First-principles data

Task: estimate the DD-PBE0 + transition-state theory with r2SCAN prefactors result for H_i in a-In-Al-Zn-O (In:Al:Zn = 3:1:2) (mean over samples) (remark: a learned potential made the glass; the activation energy is too high, to judge by measurements on In-Ga-Zn oxides).
Answer: Ea(D) of the defect (q = +1, 100–400 °C) 1.27 eV

Q: What does HISS + transition-state theory with r2SCAN prefactors give for H interstitial in low-density amorphous InGaZnO₄ (5.53 g/cm³) (168-atom sample no. 4) (remark: a learned potential made the glass; the activation energy is too high, to judge by measurements; corrected for the glass's own relaxation)?
A: The Ea(D) of the defect (q = +1, 100–400 °C) is 1.61 eV and the log10 of the frequency factor D0 for diffusion in cm²/s, charge +1, 100–400 °C is -0.3.

Task: estimate the HSE06 + transition-state theory with r2SCAN prefactors result for interstitial H in non-crystalline In-Ge oxide of metal ratio In:Ge = 5:1 (155-atom sample no. 5) (remark: a learned potential made the glass; the activation energy is too high, to judge by measurements on In-Ga-Zn oxides).
Answer: Ea(D) of the defect (q = +1, 100–400 °C) 1.15 eV and log10 of the frequency factor D0 for diffusion in cm²/s, charge +1, 100–400 °C -2.2

Q: What does DD-PBE0 + transition-state theory with r2SCAN prefactors give for H_i in a-In-Si-Zn-O (In:Si:Zn = 3:1:2) (145-atom sample no. 3) (remark: a learned potential made the glass; the activation energy is too high, to judge by measurements on In-Ga-Zn oxides)?
A: The Ea(D) of the defect (q = +1, 100–400 °C) is 1.12 eV and the log10 of the frequency factor D0 for diffusion in cm²/s, charge +1, 100–400 °C is -1.9.

Q: What does HSE06 (relaxed in HSE06) + transition-state theory with r2SCAN prefactors give for O-site vacancy in 1:2 In:Zn amorphous oxide (cation atomic ratio) (156-atom sample no. 5) (remark: a learned potential made the glass; not checked against measurements; corrected for the glass's own relaxation)?
A: The Ea(D) of the defect (q = +2, 100–400 °C) is 1.47 eV and the log10 of the frequency factor D0 for diffusion in cm²/s, charge +2, 100–400 °C is 0.1.

Task: estimate the HSE06 (relaxed in HSE06) + transition-state theory with r2SCAN prefactors result for H_i in a-In-W-Zn-O (In:W:Zn = 3:1:2) (mean over samples) (remark: a learned potential made the glass; the activation energy is too high, to judge by measurements on In-Ga-Zn oxides).
Answer: Ea(D) of the defect (q = +1, 100–400 °C) 1.17 eV

Task: estimate the DD-PBE0 + transition-state theory with r2SCAN prefactors result for interstitial H in non-crystalline In-W oxide of metal ratio In:W = 14:1 (156-atom sample no. 6) (remark: a learned potential made the glass; the activation energy is too high, to judge by measurements on In-Ga-Zn oxides).
Answer: Ea(D) of the defect (q = +1, 100–400 °C) 1.43 eV and log10 of the frequency factor D0 for diffusion in cm²/s, charge +1, 100–400 °C -1.6

Task: estimate the HSE06 (relaxed in HSE06) + transition-state theory with r2SCAN prefactors result for interstitial H in amorphous In-Zn oxide (In:Zn = 2:1) (168-atom sample no. 4) (remark: a learned potential made the glass; the activation energy is too high, to judge by measurements).
Answer: Ea(D) of the defect (q = +1, 100–400 °C) 1.14 eV and log10 of the frequency factor D0 for diffusion in cm²/s, charge +1, 100–400 °C -2.1